compound	symmetry	case	theory	remark	result
IrO2	P42/mnm	La on Ir's site, rich limits set by the pure elements or spontaneous vacancies, ignoring other compounds	optB86b-vdW on r²SCAN geometries	not checked against measurements	defect formation energy of dissolved La, Ir-rich chemical potentials, bulk La reference -3.91 eV; defect formation energy of dissolved La, O-rich chemical potentials, bulk La reference -6.75 eV
reaction (EtCp)* → cyclo[C(CHCH3)CHCHCHCH]* + H* on Al-terminated Ni2Al3(10-11)	-	-	RPBE//rev-vdW-DF2	not checked against measurements	reaction energy relative to isolated adsorbed species, without coadsorbate interactions -0.19 eV
amorphous Ga-Zn-O with Ga:Zn = 5:1	-	Ga atom (with a share of the trapped electrons; neighbours O at 1.89, 1.93 and 2.00 Å; nearest metal Zn at 2.45 Å; 3.59 Å from the defect) at interstitial H (charge -1; as a hydroxyl; nearest metals Ga at 2.3 Å, Ga at 2.6 Å, Ga at 2.7 Å, Zn at 3.0 Å and Ga at 3.2 Å)	r²SCAN	not checked against measurements; a learned potential made the glass; metals trap two of the electrons; includes a lasting rearrangement of the glass; without the cell's charged background, about 0.2 eV higher per unit of positive charge; with the core hole its sign may differ	initial-state Ga 1s core-level binding energy shift relative to the Ga average in the defect-free film 0.11 eV; Ga 1s binding energy shift in the initial-state approximation, relative to the same atom without the defect -0.12 eV
a-HfO<sub>2</sub>/a-InGa<sub>3</sub>Zn<sub>2</sub>O<sub>8</sub> stack	-	Ga atom (bonded to 3 O at 1.83 to 1.84 Å and 1 N at 1.87 Å; bonded to the added N; 6.8 Å into the amorphous InGa3Zn2O8 from the interface) at N on O's site with added H (charge 0; 4.9 Å into the amorphous InGa3Zn2O8 from the interface) in a stack	r²SCAN ΔSCF on HSE06 geometries	atoms' shifts narrowly missed their lab check; one small model of the interface; includes a wider rearrangement of the stack	Ga 2p core-electron binding energy shift (ΔCEBE), zeroed at the interior average of the amorphous InGa<sub>3</sub>Zn<sub>2</sub>O<sub>8</sub> film without the defect -0.67 eV
added Au atom in a-HfO<sub>2</sub>	-	charge +2, Fermi level at mid-gap, mean over cells' lowest sites	DD-PBE0 on r²SCAN geometries	not checked against measurements; a learned potential made the glass; the glass settled further in some cells	incorporation energy relative to an isolated Au atom 0.83 eV
Cl-terminated Si(001)-(2×1)	-	band of the Ge-Si stretch of Si bonded to three Cl and Ge (mixed with the symmetric Si-Cl stretch of Cl bonded to Si; skeletal bend at Si bonded to three Cl and Ge; one mode per cell) at the reacting site after the step SiCl2(g) + Cl* → SiCl3* (at a surface Ge atom next to Ge), 2.4 nm² cell	rev-vdW-DF2	the product may have lower forms	average length of the stretching bonds 2.403 Å
gaseous SbMe2(NHtBu)	-	name: (tert-butylamido)dimethylantimony	ωB97X-D3(BJ)	-	Hirshfeld charge on Sb 0.33 e; minimum Hirshfeld partial charge on any one CH3 ligand -0.10 e; most positive Hirshfeld charge of an individual coordinated methyl group -0.08 e; Hirshfeld charge on the tert-butylamido ligand -0.14 e
B4 zinc oxide	-	Pb-for-Zn substitution (Pb<sub>Zn</sub>), neutral, 1e20 defects/cm³	PBEsol (partly with r²SCAN force constants) + T-matrix and Boltzmann transport	the same calculation in r2SCAN missed its lab check; the longest shear waves are probably too slow	average inverse phonon lifetime due to defects at 0.5 THz 0.21 ns⁻¹; average inverse phonon lifetime due to defects at 1 THz 14 ns⁻¹
fluorinated anatase TiO2(001), with 4.7 terminal F per nm²	-	etch step HF(g) → F (on 1 Ti) + H (on 1 O), with the surface's Ti-F formed (HF splitting its H-F bond, starting over Ti and O), 1.28 nm² cell	r²SCAN+rVV10	-	ZPVE correction to the activation barrier from the adsorbed state -0.07 eV; ZPE correction to E<sub>TS</sub> (referenced to separated reactants) 0.00 eV; zero-point correction to the adsorption energy before reaction 0.06 eV; ZPE correction to the reaction energy (separated reactants → product) 0.08 eV
4H-silicon carbide	-	vacancy–C defect pair (V<sub>Si</sub>–C<sub>Si</sub>), on the hexagonal site of Si and the quasi-cubic site of Si, net spin 3 μB at charge -1 and 2 μB at charge -2	HSE	the spin is unsure; such barriers missed their lab check, and real ones can be far lower	Marcus barrier height for electron trapping at the defect with charge -1 0.15 eV
bulk GaN (P63mc) in which mercury occupies 2.78% of the gallium positions (impurity density 1.2×10²¹ cm⁻³)	-	periodic array of neutral dopants, at the undoped r2SCAN lattice, no spin-orbit coupling	HSE06 on r²SCAN geometries	not checked against measurements; the valence band edge is ill-defined	calculated mean energy of the lowest minority-spin impurity band in the gap above the valence band edge 0.20 eV; calculated bottom of the lowest minority-spin impurity band in the gap, above the valence band edge 0.01 eV; calculated upper edge of the lowest minority-spin in-gap impurity band above the VBM 0.80 eV; occupancy of the lowest minority-spin impurity band in the band gap 75 %; localisation on the Hg atom of the lowest minority-spin in-gap impurity band 15 %; projected weight on the mercury dopant's neighbours of the lowest minority-spin impurity band in the band gap 42 %
amorphous Ga-Zn-O with Ga:Zn = 2:1	-	Zn atom (neighbours O at 2.01, 2.07 and 2.21 Å; H at 1.63 and 1.79 Å; nearest metal Ga at 2.95 Å; 1.63 Å from the defect) at an O vacancy holding two H (charge 0; as two H on metals; the missing O was bonded to 2 Ga and 2 Zn; nearest metals Zn at 1.7 Å, Ga at 2.0 Å, Ga at 2.2 Å, Zn at 2.4 Å and Zn at 3.5 Å)	HSE06 on r²SCAN geometries	such values missed their lab check; a learned potential made the glass	zinc-67 quadrupolar coupling C_Q 8.2 MHz; η (EFG) 0.57
amorphous In-Ga-Zn oxide (In:Ga:Zn = 3:2:1)	-	O atom (bonded to 3 In and 1 Zn; 2.69 Å from the defect) at an O vacancy (charge 0; the missing O was bonded to 3 In; nearest metals In at 1.7 Å, In at 2.0 Å, In at 2.3 Å, Ga at 3.0 Å and Ga at 3.5 Å)	r²SCAN	not checked against measurements; a learned potential made the glass; with the core hole its sign may differ	initial-state O 1s core-level binding energy shift relative to the O average in the defect-free film -0.60 eV; O 1s binding energy shift in the initial-state approximation, relative to the same atom without the defect 0.14 eV
diamond (carbon)	-	O–Be defect pair (O<sub>C</sub>–Be<sub>C</sub>), net spin 1 μB at charge -1 and 0 μB at charge -2	r²SCAN	such barriers missed their lab check, and real ones can be far lower	classical electron capture barrier at charge -1 from the configuration coordinate diagram 0.04 eV; Marcus barrier height for electron trapping at the defect with charge -1 0.02 eV
the reaction AlCl3* → AlCl2* + Cl* on Al/Co-terminated CoAl(110) precovered with 3.3 CH2CHCH2 per nm²	-	0.91 nm² cell	r²SCAN+rVV10//rev-vdW-DF2	the same calculation in rev-vdW-DF2 missed its lab check on clean surfaces' barriers; the barrier may be too high, as the path starts above the reactants' lowest state; the saddle has no imaginary mode on a rigid slab; the layer rearranges into a higher form than its reference, and a lower one may exist; the slab's lower magnetic state isn't used; the clean surface's value is doubtful	transition-state energy relative to that on the clean surface, both referenced to the gas phase -0.16 eV
alpha-Al2O3	R-3c	vanadium (V, which isn't a vacancy) on Al's site, charge 0, spin 1, about C3 symmetry, nucleus: Al with 6 O at 1.84 to 1.98 Å, 3.24 Å from the atom with the most spin, mean of 3 alike	DD-PBE0 on HSE06 geometries	the isotropic part lacks core polarization	isotropic hyperfine parameter a for ²⁷Al 4.63 MHz; ²⁷Al dipolar hyperfine coupling b (A<sub>∥</sub> = a<sub>iso</sub> + 2b) 0.74 MHz